First-principles data

Sb-doped, O-deficient tetragonal ZrO2 (P42/nmc) with Sb on 18.8% of cation sites and compensating vacancies on 4.69% of O sites, stress-free, Zr26Sb6O61 SQS supercell, one configuration by r²SCAN+rVV10 (remark: the tetragonal cell is distorted, and is tetragonal only on average) → mean Born effective charge of Sb 4.26 e, mean Born effective charge of Zr 5.45 e, mean Born effective charge of O -2.74 e
m-HfO2, Ag(i) defect, lowest formation energy configuration for each q by HSE06 (remark: not checked against measurements) → relaxation volume (charge +1, Fermi level at the valence band top) 11.1 Å³, relaxation volume (charge +1, Fermi level at the conduction band bottom) 11.1 Å³, slope of the formation energy with tensile biaxial strain in the (001) plane (charge +1, Fermi level at the valence band top) -169 meV/%, slope of the formation energy with tensile strain under uniaxial stress along [100] (charge +1, Fermi level at the valence band top) -48 meV/%
SiMe4 adsorbed on amorphous SiO2 with 4.1 OH per nm², molecular adsorption, coverage 0.69 nm⁻² by r²SCAN+rVV10 (remark: one small patch, and a learned potential made the glass; the surface is metastable, as it has a lower form) → net Bader charge on the adsorbate 0.04 e, vacuum level shift on adsorption -0.06 eV
4H-SiC, Al(Si) defect, 4H polytype, charge 0, spin 1/2, on the hexagonal site of Si, about C1 symmetry, nucleus: Si with 4 C at 1.86 to 1.90 Å, 1.86 Å from the atom with the most spin by HSE06 (remark: the cell is far too small for this state; sensitive to the k-mesh) → net spin on the atom (in its Voronoi cell) 0.004 electrons, net s spin on the atom (in its PAW sphere) -0.002 electrons, net p spin on the atom (in its PAW sphere) 0.002 electrons, net d spin on the atom (in its PAW sphere) 0.006 electrons
Al-doped, O-deficient tetragonal HfO2 (P42/nmc) with Al on 6.25% of cation sites and compensating vacancies on 1.56% of O sites, on a (001) polar-phase template at -2% epitaxial strain, in its own energetically favored orientation, one Hf30Al2O63 quasirandom configuration by r²SCAN+rVV10 (remark: the tetragonal cell is distorted, and is tetragonal only on average) → density 10.229 g/cm³, effective polar phonon frequency 272 cm-1
F atom transfer from adsorbed SiFI to the Si-terminated TaSi2(10-12) surface, leaving SiI* by harmonic transition-state theory on r²SCAN+rVV10//rev-vdW-DF2 (remark: the same calculation in rev-vdW-DF2 missed its lab check on barriers; the surface itself rearranges) → log10 of the forward rate constant in s⁻¹ (200 °C) 8.6, log10 of the forward rate constant in s⁻¹ (300 °C) 9.2, log10 of the forward rate constant in s⁻¹ (400 °C) 9.7, log10 of the backward rate constant in s⁻¹ (300 °C, per site at unit coverages) 6.4
aqueous [TiBr(OH)3(H2O)2], distorted octahedral, singlet by ωB97M-V/SMD//B3LYP-D4 with no outer waters → Wiberg bond order from Ti to Br 0.47, lowest Wiberg bond order from Ti to hydroxide 0.91, highest Wiberg bond order from Ti to hydroxide 1.06, lowest Wiberg bond order from Ti to water 0.25, highest Wiberg bond order from Ti to water 0.26
bare tungsten(110), reaction Mo(NtBu)2(NMe2)2 → Mo(NtBu)(NMe2)2* + NtBu* (Mo(NtBu)2(NMe2)2 = bis(tert-butylimido)bis(dimethylamido)molybdenum) at a full inhibitor layer of acetylacetone (enol) (bound by Hacac → C5H7O2* + ½ H2; 2.7 per nm²), surface cell area 1.48 nm², p = 10 Pa by transition-state theory on optB88-vdW//r²SCAN+rVV10 (remark: not checked against measurements; from a constrained structure, not a true saddle; the final products' energy is unknown; with estimated vibrations) → log10 of the net rate per site in s⁻¹, ignoring competing reactions (150 °C) -95.7, log10 of the net rate per site in s⁻¹, ignoring competing reactions (250 °C) -78.7, log10 of the net rate per site in s⁻¹, ignoring competing reactions (350 °C) -67.1
bare, unpassivated (110) RuAl, surface Ru atom (bonded to 6 Al and 4 Ru, and to 3 C of the adsorbate; 0.1 Å above the adsorbate-free surface's top heavy atom) beside reacted hexafluorobutadiene (split into 3 × F (on Al and Ru) and C4F3 (on Al and Ru)), areal coverage of 1.00 per square nanometer by PBEsol ΔSCF on r²SCAN+rVV10 geometries (remark: its lab check passed, but had no case like this; its calibration, in a metal, may not carry over; other products may be lower) → core-level Ru 3d5/2 binding energy (from the Fermi level, calibrated to one measured line) 279.49 eV
reaction Ti(NH2)CpCl* → TiCp(NH)Cl* + H* on N/Ti-terminated TiN(100) by rev-vdW-DF2 (remark: this method missed its lab check) → activation barrier from the adsorbed reactant 1.02 eV
AlSb in F-43m, #216, tin replacing aluminum at the intrinsic stacking fault on the (111) plane, defect charge of +1 by HSE06 on r²SCAN geometries (VASP) (remark: not checked against measurements; uncertain by about 0.005 eV from the potential step across the fault) → segregation energy (on the site nearest the fault plane, negative if bound, from the side of the polar fault on which the guest's energy is lower) -0.004 eV, segregation energy (on the lowest site near the fault, negative if bound, from the side of the polar fault on which the guest's energy is lower) -0.005 eV
cluster of 2 Ag atoms on adsorbate-free Ge(100) in the p(2×2) buckled-dimer reconstruction, lowest-energy structure found, unreacted with the surface by rev-vdW-DF2 (remark: the same calculation in r2SCAN+rVV10 missed its lab check) → energy per atom relative to the bulk metal 0.55 eV, binding energy per atom against free atoms (positive if bound) 2.22 eV
non-crystalline In-Ga oxide of metal composition In:Ga = 3:1, metal atom (of those within 4 Å) whose 1s level changes most at interstitial H (charge +1) by r²SCAN ΔSCF (remark: not checked against measurements; a learned potential made the glass; some sites aren't minima in HSE06; some sites include a lasting rearrangement of the glass) → scatter (1σ) of the core-level Ga 2p binding-energy shift (over 4 sites where that is Ga) 0.17 eV
CH3C(CH3)NC(CH3)(O)O* dissociation to CH3C(CH3)NC(CH3)O* + O* at the (111) surface of copper by harmonic transition-state theory on rev-vdW-DF2 (remark: this method missed its lab check on barriers) → log10 of the forward rate constant in s⁻¹ (200 °C) 10.2, log10 of the forward rate constant in s⁻¹ (300 °C) 10.8, log10 of the forward rate constant in s⁻¹ (400 °C) 11.1, log10 of the backward rate constant in s⁻¹ (300 °C, per site at unit coverages) 10.5
(111) surface of iridium with 25% of its fcc hollows occupied by oxygen in a 2×2 superstructure, surface Ir atom (bonded to H and 9 Ir; 1.2 Å below the adsorbate-free surface's top heavy atom; one of 2 alike) beside intact adsorbed ZrCp(NMe2)3, areal coverage of 0.98 per square nanometer by r²SCAN on r²SCAN+rVV10 geometries → Bader charge of Ir (ground state) -0.04 e, Bader charge of Ir (with the core hole, counting its charge) -0.21 e
alpha-Al2O3 in R-3c, Cr on Al's site, in its lowest form at each charge by r2SCAN (remark: not checked against measurements) → transition level above valence band (0/-1) 5.51 eV, pressure coefficient of the transition level's height above the valence band (0/-1) 28 meV/GPa, pressure coefficient of the transition level's depth below the conduction band (0/-1) 22 meV/GPa
amorphous Si3N4 with 4.3 NH2 and 4.3 NH per nm², reaction [C2H2N3]* + HfCl4 → Cl* + [C2H2N3]HfCl3 at a full inhibitor layer of 1,2,4-triazole (bound by triazole + NH2* → C2H2N3* + NH3; 3.4 per nm²), less one molecule per cell,, 1.16 nm² cell, gas at 10 Pa by transition-state theory on HSE06-D3(BJ)//r²SCAN+rVV10 (remark: not checked against measurements; its edge-sharing tetrahedra may be unusually reactive; one patch of a glass that a learned potential made; the slab has a lower form; with estimated vibrations) → Arrhenius activation energy of desorption of the gaseous product (250 °C) 0.91 eV, log10 of the rate constant of desorption of the gaseous product in s⁻¹ (250 °C) 9.3
amorphous InGaZnO4 of low density (5.24 g/cm³), O atom (bonded to 1 In, 2 Ga and 1 Zn at 1.88 to 2.22 Å), defect-free, quenched sample 3 by r²SCAN with semicore states (remark: such values missed their lab check; a learned potential made the glass) → quadrupole coupling C_Q of ¹⁷O 2.25 MHz
Ru in P6_3/mmc, #194, surface step with line direction [-12-10] on the (10-10) plane, monolayer-high step on the unreconstructed (30-31) vicinal surface, 12.7 Å wide terraces with closely spaced top two planes, PBEsol minimum-energy edge termination with 8-fold coordinated Ru as its least coordinated atom by PBEsol (remark: the same calculation in r2SCAN+rVV10 missed its lab check) → step formation energy per period 270 meV, step formation energy per length 100.4 meV/Å
non-crystalline In–Ga–Zn oxide with [In]:[Ga]:[Zn] = 2:2:1, In atom (bonded to 5 O; 3.25 Å from the defect) at interstitial H (charge -1; as a hydroxyl; nearest metals Ga at 2.3 Å, In at 2.7 Å, Ga at 2.9 Å, In at 2.9 Å and Ga at 2.9 Å) by r2SCAN (remark: such values missed their lab check, which had only other elements; a learned potential made the glass; metals trap two of the electrons, and in HSE06 such forms are almost never as stable as charge +1; the sign means little, as η is near 1) → quadrupole coupling C_Q of ¹¹⁵In 145 MHz, field-gradient asymmetry η 0.91
Si0.5Ge0.5(100)-(2×1), with one H on each dimer atom, reaction Si-H* + SiMe3(NMe2) → Si-SiMe3* + HNMe2 (ligand exchange on a hydrogen-ended surface), 1.22 nm² cell by r²SCAN+rVV10 (remark: not checked against measurements; one random arrangement of the alloy) → adsorption energy before reaction (negative if bound) -0.45 eV, reaction energy (from the separated reactants to the separated products) 0.09 eV, reaction energy (from the separated reactants to the adsorbed products, before desorption) -0.22 eV, desorption energy of the gaseous product 0.30 eV
the aqueous oxidation of the Si-Si bond of SiH(SiH3)F-SiH3 (a cluster model of silicon) by HO2⁻, 3 further explicit waters, etchant at 1 mol/L, an alternative to the lowest path found, multistep oxidation by ωB97M-V/SMD//B3LYP-D4 (remark: this method missed its lab check; rough, as a constrained structure stands in for a saddle) → Gibbs energy barrier at 25 °C (largest rise from the reactants or any minimum reached first) 48.2 kJ/mol
ZrO2 in Pca2_1, #29, Nb(Zr) defect by DD-RSH-CAM (remark: this method missed its lab check on levels) → emission width at 300 K (hole capture at charge 0) 0.72 eV
breaking of the boron–oxygen bond of BF2–OSi(OH)3, a molecular model of borosilicate glass, by solvent water, associative reaction in pure water with 3 more waters included explicitly by DLPNO-CCSD(T)/CBS//B3LYP-D4 plus ωB97M-V/SMD solvation (remark: this method missed its lab check; the change with temperature is unreliable) → log10 of the Eyring rate per bond in s⁻¹ (80 °C, in pure water) 6.7, log10 of the Eyring rate per bond in s⁻¹ (160 °C, in pure water) 8.0